Computed values

[r2SCAN+rVV10 with HSE06 band edges] BeS(110)/WSe2(0001) heterojunction, lattice match 2: valence band offset (BeS relative to WSe2) = -1.93 eV, conduction band offset (BeS relative to WSe2) = 0.735 eV
[r2SCAN+rVV10] Ag(111) on top of ZnWO4(010) (remark: this method failed a lab check: work of separation): work of separation W_sep = 0.660 J/m²
[r2SCAN+rVV10] ScSb(100) on top of AgCoO2(10-10): shortest distance across the interface = 1.98 angstrom, interface dipole potential step ΔV = -0.594 eV
[r2SCAN+rVV10] Fe3Al2Si4(001) on top of Cu(100), lattice match 4: work of separation W_sep = 3.09 J/m², shortest distance across the interface = 2.20 angstrom, work function difference (Fe3Al2Si4 minus Cu) = -0.0193 eV
[r2SCAN+rVV10 with HSE06 band edges] InN(11-20)/GaAs(110) heterojunction: valence band offset (InN relative to GaAs) = -0.898 eV, conduction band offset (InN relative to GaAs) = -1.52 eV; vs experiment: the interface of InN with GaAs: valence band offset 0.94 eV (in size, (111) face, InN on GaAs(111), type II, photoemission), conduction band offset 1.66 eV (in size, (111) face, InN on GaAs(111), type II, photoemission)
[r2SCAN+rVV10] YB4(110) on top of CaF2(111): shortest distance across the interface = 1.49 angstrom, interface dipole potential step ΔV = 1.78 eV
[r2SCAN+rVV10 with HSE06 band edges] HgCdO2(100)/hexagonal GaN(10-10) heterojunction: valence band offset (HgCdO2 relative to GaN) = 0.491 eV, conduction band offset (HgCdO2 relative to GaN) = -0.858 eV
[an estimate of the branch point (r2SCAN)] MgHgSn2P4 (I-4, no. 82): E_CNL − EV = 0.42 eV
[r2SCAN+rVV10] SrAg5(11-21) on top of NbAu2(10-10), lattice match 2: shortest distance across the interface = 2.71 angstrom, work function difference (SrAg5 minus NbAu2) = -1.68 eV
[r2SCAN+rVV10] Ti3Ge(110) on top of bcc W(110): work of separation W_sep = 4.38 J/m², shortest distance across the interface = 2.54 angstrom, work function difference (Ti3Ge minus W) = -1.17 eV
[r2SCAN+rVV10] chalcopyrite Ga0.5Al0.5As(102) slab: surface energy σ = 0.9 J/m²
[r2SCAN+rVV10] ZrN(100) on top of SrO2(001) (remark: this method failed a lab check: work of separation): work of separation W_sep = 4.00 J/m²
[r2SCAN+rVV10] Nb2Se3(10-1) on top of NbTe4(100): work of separation W_sep = 0.395 J/m², shortest distance across the interface = 3.08 angstrom, work function difference (Nb2Se3 minus NbTe4) = -0.0326 eV
[r2SCAN+rVV10] single-layer WSi2N4/Fe(110): rigid work of separation = 0.443 J/m², equilibrium interlayer distance deq = 3.18 angstrom, contact work function = 4.80 eV, vacuum-level shift ΔE_vac upon sheet adsorption = -1.01 eV
[r2SCAN+rVV10] hexagonal Si3N4(0001) on top of hexagonal BN(0001), lattice match 2: work of separation W_sep = 0.308 J/m², shortest distance across the interface = 1.62 angstrom, interface dipole potential step ΔV = 0.467 eV
[r2SCAN+rVV10 with HSE06 band edges] Sr2Ta2O7(010)/SnS(100) heterojunction: valence band offset (Sr2Ta2O7 relative to SnS) = -2.88 eV, conduction band offset (Sr2Ta2O7 relative to SnS) = 0.248 eV